Computed values

[r²SCAN+rVV10] La₂Bi₄Te₇F₄ (R-3m): energy of formation = -1.77 eV per atom
[r2SCAN] NaAgS (P4/nmm): energy of formation = -0.73 eV per atom
[r2SCAN] Re₂FeSi (Fm-3m): energy of formation = -0.10 eV per atom
[r²SCAN+rVV10] Pd₃SeS₅ (P2₁): energy of formation = -0.33 eV per atom
[r²SCAN+rVV10] MnBr2 (P-3m1): energy of formation = -1.19 eV per atom [experimental value: MnBr2 (hexagonal, P-3m1): formation enthalpy = -384.9 kJ/mol (298 K)]
[r²SCAN+rVV10] SrGa3 (Cmcm): energy of formation = -0.53 eV per atom
[r²SCAN+rVV10] NaPbSbTe₃ (Cc): energy of formation = -0.51 eV per atom
[HSE06] AgMnF3 (Pm-3m): energy of formation = -2.13 eV per atom
[r2SCAN] LaSmSb (I4/mmm): energy of formation = -1.05 eV per atom
[r2SCAN] Ta₃Ni₃B₂P (P-62m): energy of formation = -0.66 eV per atom
[r²SCAN+rVV10] Sb2As2Te3 (R-3m): energy of formation = 0.04 eV per atom
[PBE] Li₂GeO₃ (lithium metagermanate) (Aem2): energy of formation = -1.95 eV per atom
[r²SCAN+D4] YOBr (P4/nmm): energy of formation = -3.26 eV per atom
[PBE] TbPtSn (P-62m): energy of formation = -1.08 eV per atom
[PBE] CrB-type ScGa: energy of formation = -0.60 eV per atom
[r²SCAN+rVV10] Li₂SiH₄Cl₂ (P3): energy of formation = -0.90 eV per atom
[r²SCAN+U] RbKMnCl₅ (Pmmm): energy of formation = -1.79 eV per atom
[r2SCAN] RbPaSe₃ (Pnma): energy of formation = -1.62 eV per atom
[r²SCAN+rVV10] CaBeAsH (P3m1): energy of formation = -0.88 eV per atom
[r2SCAN] Ba₂CuOsO₆ (I4/mmm): energy of formation = -1.94 eV per atom
[r²SCAN+U] Li₂NiMnO₄ (P1): energy of formation = -1.93 eV per atom
[PBE0] KSeF₅ (I4mm): energy of formation = -2.12 eV per atom
[r²SCAN+U] Sr₄Mn₃O₉ (Cm): energy of formation = -2.63 eV per atom
[r2SCAN] Eu₃ZnN (Pm-3m): energy of formation = -0.57 eV per atom